{"formula": "Cd1 Hg5 S4 Se2", "sg": "P1", "xc": "BEEF-vdW", "enthalpy of mixing ΔH_mix from the C2 end members Hg₃S₂Se and Cd₃S₂Se [meV atom⁻¹]": 3.957}